{"compound": "intermetallic Ca6Ni7", "space_group": "R-3m, rhombohedral", "method": "r2SCAN", "formation energy per atom [eV atom⁻¹]": 0.09}
{"compound": "Hf6CoSi3", "space_group": "Immm", "method": "r2SCAN", "formation energy per atom [eV atom⁻¹]": -0.63}
{"compound": "TlRaCl3 (thallium radium chloride)", "space_group": "Pnma, orthorhombic", "method": "r2SCAN", "formation energy per atom [eV atom⁻¹]": -2.16}
{"compound": "SiBr3", "space_group": "C2/m", "method": "r2SCAN+D4", "formation energy per atom [eV atom⁻¹]": -0.84}
{"compound": "RbCo3H6 (rubidium cobalt hydride)", "space_group": "C2/m, monoclinic", "method": "r2SCAN", "formation energy per atom [eV atom⁻¹]": -0.09}
{"compound": "MgHSI", "space_group": "P6_3mc, hexagonal", "method": "r2SCAN+rVV10", "formation energy per atom [eV atom⁻¹]": -0.94}
{"compound": "LaAg2O4 (lanthanum silver oxide)", "space_group": "I4_1/a, tetragonal", "method": "r2SCAN", "formation energy per atom [eV atom⁻¹]": -1.47}
{"compound": "ditungsten pentoxide", "space_group": "C2/c, monoclinic", "method": "r2SCAN", "formation energy per atom [eV atom⁻¹]": -2.18, "experimental value": "W2O5 (phase not stated): formation enthalpy = -337.9 kcal/mol (298 K)"}
{"compound": "Ra(PF6)2", "space_group": "R-3m", "method": "r2SCAN+rVV10", "formation energy per atom [eV atom⁻¹]": -3.16}
{"compound": "magnesium dimolybdate", "space_group": "P4_2/m, tetragonal", "method": "PBE", "formation energy per atom [eV atom⁻¹]": -2.13}
{"compound": "LiCaMg", "space_group": "Cmcm", "method": "r2SCAN", "formation energy per atom [eV atom⁻¹]": -0.08}
{"compound": "ThIrSi (thorium iridium silicide)", "space_group": "I4_1md, tetragonal", "method": "r2SCAN", "formation energy per atom [eV atom⁻¹]": -1.09}
{"compound": "SrFe2O4 (strontium iron oxide)", "space_group": "Cmc2_1, orthorhombic", "method": "HSE06", "formation energy per atom [eV atom⁻¹]": -2.15}
{"compound": "Ca2MnI6 (calcium manganese iodide)", "space_group": "R-3, rhombohedral", "method": "r2SCAN+rVV10", "formation energy per atom [eV atom⁻¹]": -1.49}
{"compound": "Li9Cr2N7 (lithium chromium nitride)", "space_group": "C2, monoclinic", "method": "r2SCAN", "formation energy per atom [eV atom⁻¹]": -0.66}
{"compound": "intermetallic Cr5Ga3", "space_group": "I4/mcm, tetragonal", "method": "r2SCAN", "formation energy per atom [eV atom⁻¹]": -0.08}